crystal	symmetry	case	theory	remark	result
amorphous mixed oxide of indium, gallium and zinc in the atomic proportions 3:2:1	-	O atom (bonded to 2 In, 1 Ga and 1 Zn; 2.72 Å from the defect) at an O vacancy (charge 0; the missing O was bonded to 3 In and 1 Zn; nearest metals In at 1.9 Å, Zn at 1.9 Å, In at 2.1 Å, In at 3.2 Å and Zn at 3.5 Å)	r2SCAN meta-GGA	such values missed their lab check; a learned potential made the glass; it may ionize in a larger cell	oxygen-17 quadrupolar coupling C_Q 3.82 MHz; asymmetry ηQ of the quadrupole coupling tensor 0.63
Al3Ir	P63/mmc	substrate-free layer, 1.94 nm thick, parallel to the (10-10) plane, 16 atomic planes, both outermost planes Al, [0001] transport at 300 K	PBEsol + non-self-consistent spin-orbit coupling on rescaled r2SCAN geometries	not checked against measurements; partly reconstructed from the ideal cut	G_ball/W (ΔEF = -0.2 eV) 4.28 G₀/nm; G_ball/W (ΔEF = -0.1 eV) 4.49 G₀/nm; G_ball/W (ΔEF = +0.1 eV) 4.52 G₀/nm; G_ball/W (ΔEF = +0.2 eV) 4.97 G₀/nm
HfZrO4	Pc	La on Hf's site, net spin 2 μB at charge +1 and 1 μB at charge 0	HSE06 hybrid DFT	the same atoms are lower as another defect; the host also self-traps holes; from an extrapolated curve; such barriers missed their lab check, and real ones can be far lower	classical hole-capture energy barrier from the crossing of the configuration-coordinate curves, initial charge 0 0.06 eV; non-radiative hole-capture barrier by Marcus theory, starting from charge state 0 0.08 eV
SiH2Cl2 adsorbed on Si-terminated NiSi2(111) precovered with 15.6 Ni per nm²	-	1.15 nm² cell	r2SCAN+rVV10//rev-vdW-DF2	the same calculation in rev-vdW-DF2 missed its lab check on clean surfaces; an adsorbed state may be short-lived; it may split as it lands; it binds differently on the clean surface	weakening of adsorption relative to the clean surface (positive if weaker) -1.84 eV
gas-phase formation of Nb(CH3S)Cl4 and HCl from NbCl5 and CH3SH by protonolysis	-	-	ωB97X-D3(BJ)	-	r(Nb–Cl) of the reacting bond in the first reactant 2.30 Å; MBO(Nb–Cl) for the reacting bond in the first reactant 1.13; Nb partial charge in the first reactant (Hirshfeld scheme) 0.74 e; second reactant's reacting H–S bond length 1.34 Å; H-S Mayer BO (reacting bond, reactant 2) 0.98
clean TaC(100) with adsorbed PH3	-	molecularly adsorbed at 0.78 per nm²	vdW-DF2	-	closest bonding distance of adsorbate P to surface Ta 2.71 Å
OH on S's site in free-standing monolayer MoSSe (Janus 2H)	-	-	r2SCAN+rVV10	not checked against measurements	formation energy when neutral (from O2 gas, H2 gas and α-S) -0.40 eV
vapor-phase conversion of InF3 and BBr3 into InBrF2 and BBr2F by exchange of ligands	-	-	r2SCAN-D4//ωB97X-D3(BJ)	not checked against measurements	enthalpy of reaction at 298 K -150.3 kJ/mol
amorphous gallium zinc oxide with an atomic Ga:Zn ratio of 2:1	-	O atom (bonded to 3 Ga; 2.80 Å from the defect) at an O vacancy (charge 0; the missing O was bonded to 2 Ga and 1 Zn; nearest metals Ga at 1.4 Å, Ga at 1.5 Å, Zn at 2.1 Å, Zn at 3.1 Å and Ga at 3.1 Å)	r2SCAN meta-GGA	not checked against measurements; a learned potential made the glass; with the core hole its sign may differ	O 1s binding energy shift in the initial-state approximation, relative to the O mean in the pristine film -0.05 eV; initial-state oxygen 1s core-electron binding energy minus that of the same atom without the defect -0.15 eV
interstitial F in amorphous In-Zn-O with an In/Zn atomic ratio of 5/1	-	-	DD-PBE0	a learned potential made the glass; not checked against measurements; a lower hop is often missed; one hop doesn't show how mobile it is	standard deviation across sites of the lowest single-hop activation energy of F, charge -1 0.47 eV
GaP	F-43m	interstitial H at the Ga core of the Lomer edge dislocation, Burgers vector 1/2⟨110⟩, line along ⟨110⟩, glide plane (001), core structure: 5/7 ring, one defect per 15.4 Å of line	HSE06 on r2SCAN geometries	not checked against measurements; the crystal between the cell's cores is strongly sheared	most stable charge state at the dislocation core with the Fermi level at mid-gap 1 e; lowest-formation-energy charge state in the bulk crystal, EF at midgap 1 e; charge transition level ε(+1/-1) in the bulk, relative to the VBM 1.30 eV
hydroxylated α-Al2O3(0001) (15.3 bridging OH/nm²)	-	C atom (in a molecule with no bond to the surface; bonded to 2 O and C) of intact adsorbed EtCOOH, at a coverage of 0.73/nm²	r2SCAN ΔSCF on r2SCAN+rVV10 geometries	not checked against measurements	initial-state part of the C 1s shift (relative to C bonded to 2 O and C in gaseous EtCOOH) -0.34 eV
TiBr4 adsorbed on Al-terminated Al3Ti(110) precovered with 17.1 H per nm²	-	1.4 nm² cell	rev-vdW-DF2	the search may have missed a lower arrangement of the layer	adsorption-induced work function shift Δφ 0.66 eV; highest harmonic wavenumber of the adsorbate 352 cm^-1
wurtzite AlN	-	H-Ca pair (H_i–Ca_Al), total spin moment of 1 μB in the -1 charge state and 0 μB in the -2 charge state	HSE06 hybrid DFT	one charge is never the lowest (negative U); the pair isn't bound at some charges; such energies were too low in their lab check	Eem^vert (e⁻ capture, initial q = -1) 1.41 eV; vertical optical ionization energy, electron to the conduction band, initial charge state -2 3.90 eV; vertical optical emission energy, defect to valence band, charge -2 before capture 1.69 eV; vertical photoionization energy for hole emission from charge state -1 4.18 eV
α-cristobalite SiO2(101) with 4.9 single silanols per nm²	-	reaction O-AlMeCl* + N2O → O-AlCl(OMe)* + N2 (oxidant's insertion; following O-H* + AlMe2Cl → O-AlMeCl* + CH4; the grafted Al is bonded to one O and one OH of the surface), 1.63 nm² cell	transition-state theory on HSE06-D3(BJ)//r2SCAN+rVV10	not checked against measurements	log_10 r for barrier crossing from the gas phase (r in s⁻¹ per unoccupied site, p = 1 Torr, T = 100 °C) -21.0; log_10 r for barrier crossing from the gas phase (r in s⁻¹ per unoccupied site, p = 1 Torr, T = 200 °C) -16.0; log_10 r for barrier crossing from the gas phase (r in s⁻¹ per unoccupied site, p = 1 Torr, T = 300 °C) -12.7; log_10 r for barrier crossing from the gas phase (r in s⁻¹ per unoccupied site, p = 1 Torr, T = 400 °C) -10.4; log10 of the rate constant (s⁻¹) for reaction from the adsorbed state at 100 °C -14.2; log10 of the rate constant (s⁻¹) for reaction from the adsorbed state at 200 °C -8.5
C2H5* on CO-precovered Rh(111), 9.9 CO nm⁻²	-	in-plane cell area 1.01 nm²	RPBE//rev-vdW-DF2	the same calculation in rev-vdW-DF2 missed its lab check on clean surfaces	ΔEf [CH4(g)/H2(g) reference] 3.00 eV; weakening of adsorption relative to the clean surface (positive if weaker) 1.26 eV
wurtzite ZnO	-	substitutional C impurity at the O site (CO), total spin moment of 2 μB in the 0 charge state and 1 μB in the -1 charge state	DD-r2SCAN	such barriers missed their lab check, and real ones can be far lower	ΔEb for electron capture, q = 0 (classical, from potential energy curves along the configuration coordinate) 0.00 eV; Marcus-theory energy barrier to electron capture, initial charge 0 0.00 eV; non-radiative hole-capture barrier by Marcus theory, starting from charge state -1 1.20 eV
protolysis reaction YCl3(g) + (CH3)3CNH2(g) → Y((CH3)3CNH)Cl2(g) + HCl(g)	-	-	r2SCAN-D4//ωB97X-D3(BJ)	the same calculation in ωB97M-V missed its lab check on transition metals' reaction enthalpies	enthalpy of reaction at 298 K 111.2 kJ/mol
m-ZrO2	-	Cl-C pair (ClO–CO), ground-state configuration in each charge state	DD-r2SCAN	the supercell may bias an open shell's anisotropy; unreliable, as a carrier is only weakly bound; not checked against measurements	dE_f/dε_∥ ((001) biaxial strain, tension positive, charge state -2, EF = E_VBM) -393 meV/%; slope of defect formation energy vs. tensile strain, uniaxial stress along [100], charge -2, Fermi level at the valence band edge -136 meV/%
amorphous gallium zinc oxide with an atomic Ga:Zn ratio of 1:5	-	O atom (of a hydroxyl; neighbours Zn at 2.00 Å (which has 4 O), Zn at 2.11 Å (4 O), Zn at 2.14 Å (4 O); H at 0.972 Å; 0.97 Å from the defect) at interstitial H (charge +1; as a hydroxyl; nearest metals Zn at 2.4 Å, Zn at 2.5 Å, Zn at 2.5 Å, Zn at 2.6 Å and Zn at 2.6 Å)	LAK with a full core hole on r2SCAN geometries	such values missed their lab check; a learned potential made the glass	O K-edge XAS onset shift vs. the same atom in the defect-free structure 1.40 eV; defect-induced shift of the same atom's O K-edge absorption centroid 0.78 eV
RuCp2 adsorbed on TiN(111), with a full layer of F in the places of the next N	-	molecularly adsorbed at 1.08 per nm²	r2SCAN+rVV10	an idealized termination	distortion energy of the surface on adsorption 0.00 eV; energy cost of distorting the adsorbate from its free geometry to its adsorbed geometry 0.00 eV; adsorbate-surface interaction energy E_int at the adsorbed geometry -0.45 eV; nonlocal dispersion contribution to the adsorption energy -0.42 eV
PbTiO3 in its perovskite form	-	(110) epilayer, in-plane strain ε∥ = -2%, space group Pm, pseudocubic a ≤ b	DFT-LDA	the same calculation in PBEsol on the r2SCAN+rVV10 structure missed its lab check; one mode may be slightly unstable	ε∞ along a 7.66; ε∞ along b 7.55; clamped-ion dielectric constant in the c direction 7.86
beta-Ga2O3	-	Li-Hf pair (LiGa–HfGa), charge 0, spin 1/2, on the Ga site with 6 O at a mean 2.00 Å and the Ga site with 6 O at a mean 2.00 Å, about C1 symmetry, nucleus: O with 3 Ga at 1.84 to 1.96 Å, 2.99 Å from the atom with the most spin	HSE06 hybrid DFT	-	oxygen-17 hyperfine interaction tensor eigenvalue closest to zero -0.94 MHz; ¹⁷O principal hyperfine coupling constant (middle by magnitude) -1.07 MHz; ¹⁷O principal hyperfine coupling constant (largest in magnitude) -15.4 MHz; core spin-polarisation contribution to A_iso(¹⁷O) 3.79 MHz
hydroxylated h-La2O3(0001) with 10.0 OH nm⁻²	-	Zr atom (in C7H12NOZr; bonded to O, N and 5 C, and to 3 O of the surface) of the adsorbed product of the step O-Zr(C5H5)(NMe2)2* + H2O → O-Zr(C5H5)(NMe2)(OH)* + HNMe2 (earlier: ZrCp(NMe2)3 binds at O-H and loses NMe2 as HNMe2), at a coverage of 0.83/nm²	HSE06 ΔSCF on r2SCAN+rVV10 geometries	not checked against measurements; one of several forms of this termination; the surface is metastable, as it has a lower form; the product may have lower forms; a little less sure, as it converged slowly; less sure for a transition metal in a compound	Zr 3d5/2 core-level binding-energy shift relative to Zr bonded to 3 N and 5 C in gaseous ZrCp(NMe2)3 -0.75 eV